DFT results

cubic zinc selenide, Ge$_{Zn}$ center, neutral charge state | PBEsol (remark: from a small supercell, whose images affect the defect strongly) | on-site force constant of Ge (in any direction) 6.6 eV/Å²